- diamond cubic Si (Fd-3m), C on Si's site next to interstitial Co, charge 0, spin 1/2, about C2v symmetry, nucleus: Si with 4 Si at 2.35 to 2.46 Å and 1 Co at 2.66 Å, 2.66 Å from the atom with the most spin, mean of 4 alike: DD-PBE0 on HSE06 geometries (remark: rough, as it's sensitive to the k-mesh; the isotropic part lacks core polarization) isotropic ²⁹Si hyperfine coupling a -10.7 MHz, axial ²⁹Si hyperfine coupling b (A∥ = a + 2b) 1.60 MHz
- 4H-SiC, oxygen dopant on a carbon site neighboring a vacant silicon site, 4H polytype, charge 0, spin 1, on the hexagonal site of C and the quasi-cubic site of Si, about Cs symmetry, nucleus: Si with 4 C at 1.84 to 1.90 Å, 1.84 Å from the atom with the most spin, mean of 2 alike: DD-PBE0 on HSE06 geometries (remark: the isotropic part lacks core polarization) isotropic ²⁹Si hyperfine coupling a 10.7 MHz, axial ²⁹Si hyperfine coupling b (A∥ = a + 2b) -0.76 MHz
- beta-Si₃N₄, titanium interstitial defect, charge +1, spin 3/2, about S6 symmetry, nucleus: Si with 4 N at 1.71 to 1.76 Å, 2.82 Å from the atom with the most spin, mean of 6 alike: r²SCAN on HSE06 geometries (remark: the isotropic part lacks core polarization) isotropic ²⁹Si hyperfine coupling a -0.80 MHz, axial ²⁹Si hyperfine coupling b (A∥ = a + 2b) -0.88 MHz